DFT results

Calculations on N on Si's site with added H near the interface of HfO2/SiO2 on Si0.75Ge0.25(001) strained to Si (2.7 Å into the Si0.75Ge0.25 from interface 1, the upper (001) face of Si0.75Ge0.25 against SiO2) with HISS (remark: one site in one model; not checked against measurements) yield an E_pass (vs. H₂ molecules, E_F at Si₀.₇₅Ge₀.₂₅ midgap, exothermic if negative) of -0.90 eV.

Calculations on the gas-phase reaction Hf(CF3)(OMe)3 → Hf(OMe)3 + CF3 with r²SCAN-D4//PBE0-D3(BJ) (remark: not checked against measurements) yield a ΔH_diss(298 K) of the bond of 308.5 kJ/mol.

With r²SCAN on r²SCAN+rVV10 geometries, we obtain for an F atom (bonded to C; F-C 1.30 Å) of intact adsorbed hexafluorobutadiene on bare C54-TiSi2(001) (coverage 0.64 per nm²) (remark: the thin slab distorts; the surface is metastable, as it has a lower form; at best metastable, as a reacted form is lower; a charge-transfer final state, so the main line may lie higher) a q_Bader(F) with the core hole (hole charge included) of 0.04 e and an increase in the adsorbate's Bader electron population with the core hole (an overestimate of the charge transfer) of 0.73.

With ωB97X-D3(BJ), we obtain for the reactant complex of the gas-phase protolysis AlF3 + HCOOH → Al(HCOO)F2 + HF (singlet) a r_H–F (bond formed during the reaction) of 1.55 Å and a Mayer bond order (MBO) of the H–F bond created during the reaction of 0.14.

Calculations on a Zn atom (bonded to 5 O; 3.45 Å from the defect) at interstitial H (charge -1; as H on metal; nearest metals In at 1.8 Å, Ga at 2.2 Å, Zn at 2.3 Å, In at 3.1 Å and In at 3.3 Å) in In-Ga-Zn oxide (amorphous, 3:1:2 metal atomic ratio) with HSE06 on r²SCAN geometries (remark: such values missed their lab check; a learned potential made the glass; usually not the lowest form at this charge) yield a zinc-67 quadrupolar coupling C_Q of -20.1 MHz.

With HSE06, we obtain for H interstitial close to the Si(001)/Si₃N₄ interface (0.5 Å into the Si from interface 1, bonded to 1 N at charge +1, bonded to 1 Si at charge -1, Fermi level at the VBM of Si, against H2 molecules) (remark: one site in one model; its depth differs with its charge; not checked against measurements) a formation energy of the defect with charge q = +1 of -0.39 eV and a formation energy of the defect with charge q = -1 of 1.45 eV.

Calculations on gaseous BH2(OtBu) (name: (tert-butoxy)borane) with binary-encounter-Bethe (BEB) theory on Hartree-Fock orbitals with an ωB97M-V threshold (remark: not checked against measurements) yield a total ionisation cross section σ_ion for 100 eV electrons of 13.7 Å², a total ionisation cross section σ_ion for 200 eV electrons of 11.1 Å², a total ionisation cross section σ_ion for 500 eV electrons of 6.56 Å² and a total ionisation cross section σ_ion for 1000 eV electrons of 3.99 Å².

Calculations on the cobalt interstitial in alpha-SnO (P4/nmm) with DD-RSH-CAM yield a nearest-neighbour Co–O distance, charge state +2 of 1.97 Å and a nearest-neighbour Co–O distance, charge state +1 of 2.33 Å.